{"compound": "Li2SiMoTe6", "space_group": "Cm", "method": "PBE", "length of lattice vector a [Å]": 12.48, "b-axis lattice constant [Å]": 8.405, "lattice constant c [Å]": 7.186}
{"compound": "TaMo", "system": "(010)-cut slab, approx. thickness: 9 Å, orientation: {110} (parent cubic basis)", "method": "PBEsol", "average DOS within approximately ±0.2 eV of the Fermi level [states/eV per atom]": 0.834}